compound, space group, case, method, remark, result
Ir3CoSi2, "Pmc21, No. 26", -, OFR2, -, D(E) averaged from about 0.4 eV below to about 0.4 eV above EF 0.593 states/eV per atom; spin polarisation in the vicinity of the Fermi level -4.22 %; maximum atom-resolved spin moment 1.118 μ_B
YbBi2O4Cl, P4/mmm, "neutral Cl interstitial, 32-atom cell", PBEsol, "doubtful: the average over energy may be far from the value at the Fermi level itself, and can even change the other way", D(E) averaged from about 0.4 eV below to about 0.4 eV above EF 0.407 states/eV per atom
CaCu2AlS4, "I-42m, No. 121", "substitutional cadmium impurity at the aluminum site (Cd_{Al}), 1 out of 4", r2SCAN, -, D(E) averaged from about 0.4 eV below to about 0.4 eV above EF 0.348 states/eV per atom
Zr2Ti6Si7Ge, "Cm, No. 8", "neutral zirconium-on-titanium antisite defect (Zr_{Ti}) (site 5 of 5), periodic cell with 32 atoms", LDA, -, D(E) averaged from about 0.4 eV below to about 0.4 eV above EF 0.396 states/eV per atom
Pt2Al3, "P-3m1, No. 164", "substitutional niobium impurity at the aluminum site (Nb_{Al}) (6-fold site), 1 out of 18", r2SCAN+D3(BJ), -, D(E) averaged from about 0.4 eV below to about 0.4 eV above EF 0.237 states/eV per atom
Pd5Au2Cu, "I4/mmm, No. 139", "substitutional silver impurity at the palladium site (Ag_{Pd}) (next to 4 Au and 8 Pd), 1 out of 20", HSE06, -, D(E) averaged from about 0.4 eV below to about 0.4 eV above EF 0.508 states/eV per atom
Ni3AuC, "Pm-3m, No. 221", -, r2SCAN+rVV10, -, D(E) averaged from about 0.4 eV below to about 0.4 eV above EF 0.832 states/eV per atom; spin polarisation in the vicinity of the Fermi level -15.89 %; maximum atom-resolved spin moment 0.277 μ_B
PtPd4Cu3, "Pmma, No. 51", -, HISS, -, D(E) averaged from about 0.4 eV below to about 0.4 eV above EF 0.387 states/eV per atom
SrMg2Sn4, "P-1, No. 2", -, r2SCAN, -, D(E) averaged from about 0.4 eV below to about 0.4 eV above EF 0.358 states/eV per atom
Ti4Nb4Rh, I4/mmm, -, r2SCAN+SOC, -, D(E) averaged from about 0.4 eV below to about 0.4 eV above EF 1.284 states/eV per atom
Sc3Pd2In4, P3, "Hf substituting for Sc, 1 in 9", HSE12s, -, D(E) averaged from about 0.4 eV below to about 0.4 eV above EF 0.313 states/eV per atom
NbSn4S8Se2, "P-3m1, No. 164", "substitutional bismuth impurity at the selenium site (Bi_{Se}), 1 out of 6", r2SCAN+rVV10, "doubtful: the cells may differ in a second way, such as a distortion that only some of them made, so their differences needn't come from the stated change", D(E) averaged from about 0.4 eV below to about 0.4 eV above EF 0.168 states/eV per atom